Computed values

| formula | case | method | remark | I_IR per cell (E ⊥ surface) [km/mol] |
|---|---|---|---|---|
| amorphous SiO2 surface model (OH coverage = 4.1 nm⁻²) | band of the Si-O stretch of OH bonded to Mo and Si (mixed with the Si-O stretch of OH bonded to Si; one mode per cell) at the reacting site before the step O-H* + O-MoOCl3* → (O)2MoOCl2* + HCl (earlier: MoOCl4 binds at O-H and loses Cl as HCl), cell area 1.5 nm² | r2SCAN+rVV10 | not checked against measurements; one small patch, and a learned potential made the glass | 40 |